Formula & Symmetry & System & Functional & Remark & Result \\
\hline
bare (110) face of tungsten & - & reaction [C2H5O]* + HfCp2Me2 → Me* + [C2H5O]Hf(C5H5)2Me (HfCp2Me2 = bis(cyclopentadienyl)dimethylhafnium) at a full inhibitor layer of ethanol (bound by EtOH → C2H5O* + ½ H2; 6.7 per nm²), less one molecule per cell,, 1.48 nm² cell, gas at 10 Pa & transition-state theory on optB88-vdW//r²SCAN+rVV10 & not checked against measurements; a higher saddle may lie on the way; an inhibitor lifts off the surface, over an unknown barrier; from a constrained structure, not a true saddle; includes a rearrangement of the surface; the reference layer relaxed to a lower form; the separated products may be too high; the top may be a constrained point on the way into the layer; with estimated vibrations & log10 of the net rate per site in s⁻¹, ignoring competing reactions (150 °C) -21.8; log10 of the net rate per site in s⁻¹, ignoring competing reactions (250 °C) -18.4; log10 of the net rate per site in s⁻¹, ignoring competing reactions (350 °C) -16.1 \\
beta-Si3N4 & P63/m & Ge on Si's site & r²SCAN with HSE06 band edges & the host's gap may be too narrow & transition level above valence band (0/-2) 4.68 eV; transition level below conduction band (0/-2) 1.09 eV \\
oxidative attack of H$_2$O$_2$ on the Si–Si bond of SiHF$_2$–SiH$_3$ (a cluster representing silicon) in water & - & 3 further explicit waters, etchant at 1 mol/L, multistep oxidation & ωB97M-V/SMD//B3LYP-D4 & this method missed its lab check & Gibbs energy barrier at 25 °C (largest rise from the reactants or any minimum reached first) 61.0 kJ/mol; log10 of the Eyring rate per bond in s⁻¹ (25 °C, 1 mol/L of etchant) 2.1; log10 of the second-order Eyring rate constant per bond in L mol⁻¹ s⁻¹ (25 °C, dilute limit) 2.1 \\
the reaction NO* → N* + O* on Si-terminated CoSi2(111) & - & - & r²SCAN+rVV10//rev-vdW-DF2 & not checked against measurements; the surface itself rearranges & reaction energy (each species adsorbed separately) -1.63 eV \\
zinc-blende GeSi & F-43m & W on Si's site & r2SCAN meta-GGA & - & distance from the W atom to its nearest neighbour, Ge (charge 0) 2.47 Å; displacement of the W atom from the lattice site (charge 0) 0.09 Å \\
monoclinic ZrO2 & P21/c & Au migration by the interstitial mechanism, path: the lowest for long-range travel within one plane, charge +3 & DFT (PBEsol) & a rival form or path lies close; not checked against measurements & lowest principal value of the saddle's elastic dipole less the ground state's orientation average (positive if it expands the crystal) 4.1 eV; middle principal value of the saddle's elastic dipole less the ground state's orientation average (positive if it expands the crystal) 16.9 eV; highest principal value of the saddle's elastic dipole less the ground state's orientation average (positive if it expands the crystal) 37.2 eV \\
Ca and Sn co-doped wurtzite AlN (12.5% and 12.5% of cation sites, respectively) & - & stress-free, one quasi-random Al36Ca6Sn6N48 cell & DFT-LDA & - & static permittivity perpendicular to c (at fixed strain) 9.48; static permittivity along c (at fixed strain) 11.04 \\
SiH$_3$O⁻ + TaCl$_4$ fragmentation channel of gas-phase TaCl$_4$(OSiH$_3$)⁻ & - & - & ωB97M-V//ωB97X-D3(BJ) & not checked against measurements & dissociation energy at 0 K 3.89 eV \\